{"compound": "shorted FeCAP made of (001)-oriented Pca21 Hf0.5Zr0.5O2 and (111)-oriented, titanium-terminated TiN electrodes", "system": "8 cation planes thick, ordered alloy, rock-salt TiN strained to fit the film, abrupt single-domain model, polarization counted from cubic fluorite, with 1/2 N added for each outermost cation at its top interface, polarized toward the top interface, at the interface that the polarization points toward", "method": "r2SCAN+rVV10", "remark": "not checked against measurements; the film reconstructed here", "interfacial O–Ti contact density (O in the film, Ti in the electrode) [per nm²]": 22.7, "smallest interatomic separation between film-side O and electrode-side Ti [angstrom]": 2.03, "mean contact distance between the film's oxygen and the electrode's titanium atoms [angstrom]": 2.17, "interfacial N–Ti contact density (N in the film, Ti in the electrode) [per nm²]": 11.4, "smallest interatomic separation between film-side N and electrode-side Ti [angstrom]": 2.06, "mean contact distance between the film's nitrogen and the electrode's titanium atoms [angstrom]": 2.15}
{"compound": "step in which adsorbed CH3C(O)N and adsorbed O react to give adsorbed CH2C(O)N and adsorbed OH on Cu(111)", "method": "r2SCAN+rVV10//rev-vdW-DF2", "remark": "the same calculation in rev-vdW-DF2 missed its lab check", "ETS − EIS, with the reactants adsorbed separately as the initial state [eV]": 1.19}
{"compound": "Al5W", "space_group": "P6322, #182", "method": "r2SCAN + SOC + Boltzmann transport", "remark": "the same calculation in r2SCAN missed its lab check", "electron mean free path in the a direction at 295 K, as the ρλ product over the electron-phonon resistivity [nm]": 23.6, "electron mean free path λ along c at 295 K, from the ρλ product and the phonon-limited resistivity [nm]": 20.8, "λe along a (current-weighted, T = 295 K) [nm]": 24.2, "c-axis electron mean free path at 295 K (current-weighted average) [nm]": 23.3}
{"compound": "solid SiI4", "system": "molecular crystal, space group Pa-3, 8 formula units per primitive cell", "method": "r2SCAN+rVV10//rev-vdW-DF2", "remark": "the same calculation in rev-vdW-DF2 missed its lab check on differences between like compounds; melting and decomposition are ignored", "log10 of the vapor pressure in Pa at 25 °C": 1.0, "log10 of the vapor pressure in Pa at 50 °C": 2.0, "log10 of the vapor pressure in Pa at 100 °C": 3.5, "log10 of the vapor pressure in Pa at 150 °C": 4.7, "equilibrium sublimation temperature at p = 1 Torr [K]": 327}
{"compound": "vacuum-separated ZrO2 (011) slab containing 8 cation layers and constructed from the monoclinic structure (space group P21/c)", "system": "bare surfaces", "method": "one-shot HSE06 on r2SCAN+rVV10 orbitals and geometries", "remark": "this method missed its lab check; the k-mesh can miss a band edge", "depth of the bulk valence band maximum below the average of the two surface vacuum levels [eV]": 7.01}
{"compound": "a-Si3N4 with 4.3 NH2/nm² and 4.3 NH/nm²", "system": "reaction RuO4 → RuO4* (in which the surface's Si-N bond parts) at a full inhibitor layer of pivalic acid (bound by tBuCOOH + NH2* → C5H9O2* + NH3; 3.4 per nm²), cell footprint 1.16 nm²", "method": "HSE06-D3(BJ)//r2SCAN+rVV10", "remark": "not checked against measurements; a structure isn't fully relaxed; from a constrained structure, not a true saddle; its edge-sharing tetrahedra may be unusually reactive; its electronic state is in doubt; one patch of a glass that a learned potential made; other bonds change too; the slab has a lower form", "ETS − EIS, with the adsorbed state as initial state (IS) [eV]": 2.71}
{"compound": "OH-terminated amorphous Ta2O5 (4.7 OH nm⁻²)", "system": "reaction Ru(tmm)(CO)3 → Ru(tmm)(CO)2* + CO (Ru(tmm)(CO)3 = tricarbonyl(trimethylenemethane)ruthenium) at a full inhibitor layer of (dimethylamino)trimethylsilane (bound by SiMe3(NMe2) + H* → SiC3H9* + C2H7N; 3.9 per nm²), less one molecule per cell,, cell footprint 1.27 nm², gas pressure set to 10 Pa", "method": "transition-state theory on rev-vdW-DF2//r2SCAN+rVV10", "remark": "not checked against measurements; one patch of a glass that a learned potential made; the slab has a lower form; with estimated vibrations", "log10 of the site-normalized net reaction rate in s⁻¹ at 150 °C, with competing channels neglected": -22.3, "log10 of the site-normalized net reaction rate in s⁻¹ at 250 °C, with competing channels neglected": -18.2, "log10 of the site-normalized net reaction rate in s⁻¹ at 350 °C, with competing channels neglected": -15.4}
{"compound": "the gas-phase protolysis SiH(CH3)3 + CH3OH → Si(CH3)3(OCH3) + H2", "method": "CCSD(T)//ωB97X-D3(BJ)", "remark": "the same calculation in ωB97M-V missed its lab check on activation energies", "enthalpy of activation at 298 K (singlet pathway, from separated reactants) [kJ mol⁻¹]": 144.6}
{"compound": "V + Ag system (two neutral atoms in free space)", "system": "lowest electronic state found, relative to the separated-atom limit", "method": "scalar-relativistic LDA", "remark": "not checked against measurements", "pair interaction energy at an interatomic distance of 1.2 Å [eV]": 49.21, "pair interaction energy at an interatomic distance of 1.3 Å [eV]": 31.10, "pair interaction energy at an interatomic distance of 1.4 Å [eV]": 19.37, "pair interaction energy at an interatomic distance of 1.5 Å [eV]": 11.80, "pair interaction energy at an interatomic distance of 1.6 Å [eV]": 6.899, "pair interaction energy at an interatomic distance of 1.8 Å [eV]": 1.569}
{"compound": "zinc-blende CdS", "space_group": "F-43m, #216", "system": "substitutional antimony impurity at the sulfur site (SbS), μi = μi(pure element) for every species", "method": "HSE06 hybrid DFT", "remark": "not checked against measurements", "ΔHf (EF = E_VBM + Eg/2) [eV]": 2.98, "defect charge state q (EF at midgap) [e]": 0.00, "energy of formation for net charge +3 with the electron chemical potential at the VBM [eV]": 1.23, "energy of formation for net charge +1 with the electron chemical potential at the VBM [eV]": 2.16, "energy of formation for net charge 0 with the electron chemical potential at the VBM [eV]": 2.98, "energy of formation for net charge -1 with the electron chemical potential at the VBM [eV]": 4.26}
{"compound": "amorphous In-Ga-Zn oxide (In:Ga:Zn = 5:1:3)", "system": "In atom (with a share of the trapped electrons; neighbours O at 2.18, 2.19, 2.28, 2.31 and 2.52 Å; nearest metal In at 2.91 Å; 1.89 Å from the defect) at an O vacancy holding one H (charge -1; as H on metal; the missing O was bonded to 2 In, 1 Ga and 1 Zn; nearest metals In at 1.8 Å, In at 1.9 Å, In at 2.7 Å, In at 3.3 Å and Ga at 3.6 Å)", "method": "r2SCAN meta-GGA", "remark": "not checked against measurements; a learned potential made the glass; it may ionize in a larger cell; metals trap two of the electrons, and in HSE06 such forms are almost never as stable as charge +1; without the cell's charged background, about 0.2 eV higher per unit of positive charge; with the core hole its sign may differ", "In 1s BE shift (initial state only) vs. mean In BE of the defect-free film [eV]": 0.28, "In 1s binding energy shift without final-state effects, relative to the same atom in the absence of the defect [eV]": 0.49}
{"compound": "gas-phase dissociative electron attachment e⁻ + GeMe3(OAc) → GeMe3⁻ + OAc", "method": "B2GP-PLYP-D3(BJ)//ωB97X-D3(BJ)", "remark": "not checked against measurements", "thermodynamic threshold energy at 0 K [eV]": 3.31}
{"compound": "gaseous TiI4⁺", "system": "doublet, cation of: titanium tetraiodide", "method": "ωB97X-D3(BJ)", "q_Hirshfeld(Ti) [e]": 0.25, "lowest net atomic charge on I from Hirshfeld population analysis [e]": 0.13, "Hirshfeld charge of the most positive iodine atom [e]": 0.25, "Hirshfeld ρs(Ti)": -0.03, "min. Hirshfeld spin on one I atom": 0.02, "highest Hirshfeld-partitioned spin population at a single I center": 0.50}
{"compound": "Rh(CH2CHCH2)(CO)2 + BH3 → RhH(CO)2 + BH2CH2CHCH2 TS (ligand exchange, gas phase)", "system": "reaction step 2 of 2 on the singlet potential energy surface", "method": "ωB97X-D3(BJ)", "modulus of the imaginary frequency ω‡ [cm-1]": 173, "length of the additional Rh-B bond between the two reactants [angstrom]": 2.52, "MBO(Rh–B) for the additional bond between reactants 1 and 2": 0.29, "Hirshfeld charge of the first reactant fragment [e]": 0.21}
{"compound": "non-crystalline In–Ga–Zn oxide with [In]:[Ga]:[Zn] = 1:1:2", "system": "Zn atom (bonded to 4 O at 1.95 to 2.17 Å), quenched, defect-free, sample ID 6", "method": "r2SCAN meta-GGA", "remark": "such values missed their lab check; a learned potential made the glass", "C_Q(⁶⁷Zn) [MHz]": 30.3, "quadrupole asymmetry parameter η": 0.09}
{"compound": "one Sc atom on free-standing monolayer h-BN with a single B vacancy", "method": "r2SCAN+rVV10", "remark": "not checked against measurements; leaving the opening costs more", "through-plane migration barrier across the sheet from the landing site [eV]": 2.14}